[HSE06] m-HfO2, Mn substitutional on Hf, M_tot = 5 μ_B at q = +2, M_tot = 4 μ_B at q = +1 (remark: the spin is unsure; such energies were too low in their lab check): photon energy of vertical emission on electron capture at charge +2, if radiative = 4.43 eV